DFT results

Calculations on the reaction Si-O-H* + AlMe3 → Si-O-AlMe2* + CH4 (next cycle's ligand exchange; following O-H* + SiCl4 → O-SiCl3* + HCl and then O-SiCl3* + H2O → O-SiCl2(OH)* + HCl and then O-SiCl2(OH)* + H2O → O-SiCl(OH)2* + HCl and then O-SiCl(OH)2* + H2O → O-Si(OH)3* + HCl; the grafted Si is bonded to one O of the surface) on (101)-oriented alpha-cristobalite SiO2 with a silanol number of 4.9 OH/nm2 (all single silanols) (lateral cell size 1.63 nm²) with HSE06-D3(BJ)//r2SCAN+rVV10 with a ωB97M-V cluster correction (remark: not checked against measurements) yield an adsorption energy prior to reaction (negative values indicate binding) of -1.19 eV, a final-state energy with the by-product desorbed, referenced to the isolated reactants of -2.13 eV, a relative energy of the adsorbed product state before desorption (separated reactants = 0) of -2.28 eV and a gaseous product desorption energy of 0.15 eV.

Calculations on a Ga atom (neighbours O at 1.81, 1.83, 1.86 and 1.87 Å; nearest metal Ga at 3.02 Å; 2.45 Å from the defect) at interstitial H (charge +1; as a hydroxyl; nearest metals Ga at 2.4 Å, Ga at 2.5 Å, Ga at 2.6 Å, Ga at 3.0 Å and Ga at 3.4 Å) in In-Ga-O in the amorphous phase (In:Ga at. ratio 1:5) with r²SCAN (remark: such values missed their lab check; a learned potential made the glass) yield a ⁷¹Ga NMR quadrupolar coupling parameter C_Q of 14.7 MHz and an asymmetry parameter η of the electric field gradient tensor of 0.83.

With r2SCAN on r2SCAN+rVV10 geometries, we obtain for a surface O atom (bonded to 2 Hf, and to Si of the adsorbate; 0.4 Å below the adsorbate-free surface's top heavy atom) beside reacted SiMe3Cl (split into C3H9Si (on O) and Cl (on Hf)) on pristine am-HfO2 surface (0.84 nm⁻² coverage) (remark: one small patch, and a learned potential made the glass; other products may be lower) a Bader atomic charge q(O) in the electronic ground state of -1.50 e and a Q_Bader of O (final state, incl. core-hole charge) of -0.89 e.

Calculations on interstitial Cr in GaAl7N8 in Cm (an ordered alloy) with HSE06 yield a d_NN(Cr–N) at q = -1 of 1.94 Å and a d_NN(Cr–N) at q = -2 of 1.93 Å.

Calculations on the band of the twist of NH2 bonded to Ga and Hf (mixed with the rock of NH2 bonded to Ga; one mode per cell) at the reacting site after the step N-H* + HfCl4 → N-HfCl3* + HCl on GaN(10-10) surface with each top-layer Ga capped by one NH2 and each top-layer N by one H (A_cell = 1.0 nm²) with PBEsol (remark: not checked against measurements; the product may have lower forms; rough, from few k-points) yield an IR intensity per cell summed over both in-plane directions of 68 km/mol.

With rev-vdW-DF2, we obtain for the reaction cyclo[C(CH3)(SiCl3)CHCHCHCH]* → (MeCp)* + SiCl3* on Sc/Si-terminated ScSi(010) (axes c < a < b) (remark: not checked against measurements) an energy change of the surface reaction, each species adsorbed on its own of -2.99 eV.

With r2SCAN+rVV10//rev-vdW-DF2, we obtain for the reaction CH3OH* → CH2OH* + H* on Rh(211) precovered with 2.8 CH2CHCH2 per nm² (1.07 nm² cell) (remark: the same calculation in rev-vdW-DF2 missed its lab check on clean surfaces' barriers; any barrier to entering the layer is left out; the slab's lower magnetic state isn't used) an E_a,app (from the gas-phase reactant) of -0.11 eV.

With harmonic transition-state theory on optB88-vdW//rev-vdW-DF2, we obtain for the loss of one O atom from adsorbed N2O to the Mo(110) surface, leaving N2* and O*, at a CH2CHCH2 precoverage of 2.7 per nm² (lateral cell area: 1.12 nm²) (remark: the same calculation in rev-vdW-DF2 missed its lab check on clean surfaces' barriers; an adsorbed state may be short-lived; it may split as it lands) a log10 of the forward rate constant in s⁻¹ at 200 °C of 12.8, a log10 of the forward rate constant in s⁻¹ at 300 °C of 12.8 and a log10 of the forward rate constant in s⁻¹ at 400 °C of 12.8.

With harmonic transition-state theory on optB88-vdW//rev-vdW-DF2, we obtain for the reaction cyclo[C(CH2CH3)(O)CHCHCHCH]* + O* → cyclo[C(CH2CH3)(O)CHCCHCH]* + OH* on Ir(100) (remark: the same calculation in rev-vdW-DF2 missed its lab check on barriers; the barrier may be too low, as DFT didn't follow the whole path) a log10(k_f/s⁻¹) at 200 °C, per site at unit coverages of -0.3, a log10(k_f/s⁻¹) at 300 °C, per site at unit coverages of 2.0, a log10(k_f/s⁻¹) at 400 °C, per site at unit coverages of 3.6 and a 300 °C reverse rate constant per site at unit coverages, log10(k/s⁻¹) of 4.8.

With ωB97M-V/SMD//B3LYP-D4, we obtain for the splitting of the Si–Br bond in Si(SiH3)3–Br (a cluster mimicking Si after halogen-based etching) on reaction with HF under aqueous conditions (etchant 1 mol dm⁻³, 1 additional explicit solvent water, associative mechanism) (remark: this method missed its lab check; no saddle was found, so a constrained structure stands in for it; in ωB97M-V/SMD it lies below a neighboring minimum, so is no barrier from that side) a Gibbs energy at 25 °C of the second transition state, where the silicon–bromine bond breaks, referenced to infinitely separated reactants of 28.6 kJ mol⁻¹.

With RPBE//rev-vdW-DF2, we obtain for the reaction Si2Cl6* → 2 SiCl3* on Si-terminated IrSi(011) (axes b < a < c) precovered with 7.6 Si per nm² (lateral cell area: 1.57 nm²) (remark: only an estimate, as no saddle converged; the reactant is unbound in this method, so this means little) an activation energy from the adsorbed reactant of 1.36 eV.

With harmonic transition-state theory on RPBE//rev-vdW-DF2, we obtain for Si3H8* → SiH3SiH2* + SiH3* on silicon-terminated C54-TiSi2(111) with 10.3 preadsorbed CH3/nm² (lateral cell area: 1.36 nm²) (remark: the surface itself rearranges; it may split as it lands; the layer has a lower arrangement that the search missed; may include a further rebuilding of the surface; only an estimate, as no saddle converged; the reactant is unbound in this method, so this means little) a log10 of the forward rate constant in s⁻¹ at 200 °C of -21.7, a log10 of the forward rate constant in s⁻¹ at 300 °C of -15.6 and a log10 of the forward rate constant in s⁻¹ at 400 °C of -11.3.

With PBEsol ΔSCF on r2SCAN+rVV10 geometries, we obtain for a surface O atom (bonded to H and Zn, and to C of the adsorbate; donating an H bond to O; 0.7 Å above the adsorbate-free surface's top heavy atom) beside intact adsorbed C2H4 on hydroxylated (0001) surface of wurtzite ZnO with 5.6 bridging OH groups per nm² (0.92 nm⁻² coverage) (remark: the slab has an unscreened polarization field; the slab's own field lowers the top's lines by roughly 0.2 eV against the substrate's; a bond of the surface opens) an O 1s binding energy (referenced to the vacuum level of the adsorbate-free surface, calibrated to one measured line) of 535.49 eV and a XPS chemical shift of O 1s from the substrate component of 1.97 eV.

With rev-vdW-DF2, we obtain for an ordered monolayer of the phosphonic acid C10H6F17O3P (R-PO(OH)2 → RPO3H* + ½ H2, R = 1H,1H,2H,2H-perfluorodecyl) on bare Cu(110) (remark: not checked against measurements; a thicker slab binds a little more weakly; a small difference, which magnifies errors) a ΔE_rxn per additional molecule for a coverage change from 2.79 to 3.19 nm⁻² (exothermic if negative) of -2.8 eV and a ΔE_rxn per additional molecule for a coverage change from 3.19 to 3.72 nm⁻² (exothermic if negative) of -2.9 eV.

Calculations on the product complex of the gas-phase ligand exchange InCl3 + Ga(CH3)3 → In(CH3)Cl2 + Ga(CH3)2Cl (singlet) with ωB97X-D3(BJ) yield a d(Ga–Cl) for the bond formed by the reaction of 2.38 Å and a Ga–Cl Mayer BO (bond made in the reaction) of 0.52.

Calculations on the V_Si–I complex in cubic Co1 Si1 in No. 198 (I coordinated by 7 Co and 6 Si, vacancy formation energy included, I referenced to I2 gas and removed Si to elemental Si) with r²SCAN (remark: not checked against measurements) yield a heat of solution without zero-point correction of 6.40 eV and a ZPE-corrected solution energy of 6.44 eV.

With RPBE at r2SCAN's lattice, we obtain for interstitial H (H(i)) in A-type La2O3 (-1 charge state, D_3d symmetry) a mean bond length d_H–O from the defect H to its 6 nearest O atoms (70-atom host supercell, 1×1×1 k-mesh) of 2.560 Å.

Calculations on a Ga atom (bonded to 4 O; 2.43 Å from the defect) at interstitial H (charge -1; as a hydroxyl; nearest metals Ga at 2.4 Å, Ga at 2.5 Å, Ga at 2.8 Å, Ga at 3.0 Å and Ga at 3.2 Å) in Ga-Zn-O in the amorphous phase (Ga:Zn at. ratio 5:1) with HSE06 on r2SCAN geometries (remark: such values missed their lab check; a learned potential made the glass; metals trap two of the electrons; includes a lasting rearrangement of the glass) yield a ⁷¹Ga NMR quadrupolar coupling parameter C_Q of 18.9 MHz.

Calculations on a surface Al atom (bonded to 3 O, and to C of the adsorbate; 0.1 Å below the adsorbate-free surface's top heavy atom) beside reacted InMe3 (split into C2H6In (on O) and CH3 (on Al)) on pristine am-Al2O3 surface (0.90 nm⁻² coverage) with r2SCAN ΔSCF on r2SCAN+rVV10 geometries (remark: its lab check passed, but had no case like this; one small patch, and a learned potential made the glass; other products may be lower) yield a XPS chemical shift of Al 2p3/2 from the substrate component of -0.94 eV, an initial-state component of the Al 2p3/2 binding energy shift with respect to the substrate line of -1.03 eV and a final-state (screening) contribution to the Al 2p3/2 binding energy shift from the substrate line of 0.09 eV.

Calculations on the reaction Ta-O + H2S → Ta-SH + H-O of one molecule with one Ta-O bond in Ta2O5 in the amorphous state (a single typical 2.02 Å bond between the attacked Ta (bound to 6 O) and the leaving O (bound to 2 Ta, bond angle 167°)) with r2SCAN+rVV10 (remark: a learned potential made the glass) yield a calculated HOMO–LUMO gap at Γ of the initial molecule-free cell of 3.66 eV and a calculated reactant-state energy gap of the cell at the Gamma point (molecule alongside) of 3.46 eV.

Calculations on the Sn–Zn complex (Sn(Ga)–Zn(Ga)) in As1 Ga1 (charge 0, atom: Zn with 4 As at 2.43 to 2.45 Å, part of the defect) with HSE06 ΔSCF on r2SCAN geometries (remark: such values missed their lab check, which had only other elements; one k-point can split like atoms by about 0.3 eV) yield a Zn 2p core-level shift with respect to Zn_Ga in the -1 charge state of 0.29 eV.

Calculations on Cu(CH3CH(CH3)NC(CH3)NC(CH3)CH3)* → Cu* + CH3CH(CH3)NC(CH3)NC(CH3)CH3* on the Al/Cu-terminated θ-CuAl2(101) surface with harmonic transition-state theory on optB88-vdW//rev-vdW-DF2 (remark: the same calculation in rev-vdW-DF2 missed its lab check on barriers) yield a log10 of the forward rate constant in s⁻¹ at 200 °C of 10.1, a log10 of the forward rate constant in s⁻¹ at 300 °C of 10.6, a log10 of the forward rate constant in s⁻¹ at 400 °C of 10.9 and a 300 °C reverse rate constant per site at unit coverages, log10(k/s⁻¹) of 8.8.

With r2SCAN ΔSCF, we obtain for the vacancy–H complex (v(Sc)–H(i)) in bixbyite Sc2O3 (charge 0, on the Sc site with 6 O at 2.08 to 2.16 Å, atom: O with 1 O at 1.51 Å and 3 Sc at 2.17 to 2.31 Å, 4.3 Å from the defect) (remark: such values missed their lab check) an initial-state O 1s binding-energy shift with respect to the pristine crystal of 2.79 eV.

With r2SCAN+rVV10//rev-vdW-DF2, we obtain for the cleavage of SiH2Cl2* into SiHCl2* and H* on the (111) face of Ni/Si-terminated NiSi predosed with 1.9 Me-amd per square nanometre (1.54 nm² cell, Me-amd: N,N'-dimethylacetamidinate) (remark: the same calculation in rev-vdW-DF2 missed its lab check on clean surfaces' barriers; the barrier may be too high, as the path starts above the reactants' lowest state; the layer rearranges into a higher form than its reference, and a lower one may exist; the search may have missed a lower arrangement of the layer; the saddle is mainly another motion than the bond's breaking) an E_a,app (from the gas-phase reactant) of -0.06 eV.